DFT results

At the DFT-r2SCAN level, LaFeRu in Imma (remark: metallic, and in good metals electrons carry most of the heat) shows a K/μ of 4.55, a longitudinal elastic wave velocity (vl) of 4.08 km/s, a vt of 1.68 km/s, an average sound velocity of 1.90 km/s, a T_Debye of 214 K and a minimal lattice thermal conductivity (k_min) of 0.59 W/(m·K).
At the DFT-r2SCAN level, Ta5RhPt4 in P4/mmm shows an electronic DOS at the Fermi energy of 0.59 per eV per atom.
According to r²SCAN+U, CeEu2TaO6 in P21/c has an electron effective mass along b of 0.90 m_0, an electron effective mass me* at 12° to [10−1] of 1.5 m_0 and an electron effective mass me* at 23° to [101] of 1.8 m_0.
According to GW (G0W0 from r²SCAN), MgBeSe2 in I-42d has a theoretical smallest valence-to-conduction band separation at the same k-point of 4.54 eV, a quasiparticle residue at the top of the valence band of 0.80, a QP weight at the CBM of 0.83, a theoretical fundamental gap including spin–orbit effects of 4.43 eV and a theoretical min. direct gap (incl. SOC) of 4.43 eV.
At the DFT-r2SCAN level, Sc3NiIr2Al3 in P-62m shows an electronic DOS at the Fermi energy of 0.58 per eV per atom.
According to r²SCAN+rVV10, Ba3Bi in P21/m (remark: metallic, and in good metals electrons carry most of the heat) has a K/μ of 1.67, a longitudinal elastic wave velocity (vl) of 2.31 km/s, a vt of 1.33 km/s, an average sound velocity of 1.48 km/s, a T_Debye of 118 K and a minimal lattice thermal conductivity (k_min) of 0.20 W/(m·K).
At the DFT-r2SCAN level, Mn3RhN antiperovskite shows a shear modulus of 92.7 GPa, an E of 232 GPa, a Poisson coefficient of 0.25, a density of 7.73 g/cc, a bulk modulus B of 158 GPa and a universal elastic anisotropy (AU) of 0.04.
At the DFT-r2SCAN level, SrGaSnH in P3m1 shows an E(VB) − E(VB−1) of 0.00 eV.
At the DFT-r2SCAN level, Ti12In3Bi in Pmmm shows a Fermi-level DOS projected onto Ti 3d orbitals (per eV per Ti atom) of 0.87, a Fermi-level DOS projected onto In 5s orbitals (per eV per In atom) of 0.015, a Fermi-level DOS projected onto In 5p orbitals (per eV per In atom) of 0.24, a Fermi-level DOS projected onto Bi 6s orbitals (per eV per Bi atom) of 0.009 and a Fermi-level DOS projected onto Bi 6p orbitals (per eV per Bi atom) of 0.10.
At the DFT-r2SCAN level, Pd2MnIn in P4/mmm shows an abs(CQ) for Mn of 4.08 MHz, a frequency of the uppermost Mn NQR line of 1.22 MHz, a principal component of the electric field gradient at the indium site of 4.29 ×10²¹ V/m², an EFG asymmetry (In) of 0.00, an abs(CQ) for In of 80.1 MHz and a frequency of the uppermost In NQR line of 13.3 MHz.
At the DFT-r2SCAN level, Cs2BaCu3F12 in C2/m shows a Fermi-level DOS projected onto Ba 5d orbitals (per eV per Ba atom) of 0.001, a Fermi-level DOS projected onto Cu 3d orbitals (per eV per Cu atom) of 0.77 and a Fermi-level DOS projected onto F 2p orbitals (per eV per F atom) of 0.10.
According to r²SCAN+rVV10, La2Ir in P-3m1 has an interband contribution to ε2 at 3 eV of 9.8 and an interband contribution to ε2 at 5 eV of 6.9.
According to r²SCAN+rVV10, Ba7BiSe5 in Cmcm has a formation energy from the elements of -2.05 eV/atom.
According to r²SCAN+rVV10, C12H14Cl4N2O2U in P-1 has an average Bader charge of N of -1.35 e, an average Bader charge of H of 0.17 e, an average Bader charge of U of 2.88 e, an average Bader charge of C of 0.17 e, an average Bader charge of O of -0.93 e and an average Bader charge of Cl of -0.68 e.
At the r²SCAN+rVV10 level, SrSn2Sb in P4/mmm shows a bandwidth of hyperbolic dispersion of 0.00 eV and an interband ε2 averaged over 800–2500 nm of 54.
According to DFT-r2SCAN, CrRu2Ir in Pnma has a theoretical band-gap energy of 0.00 eV.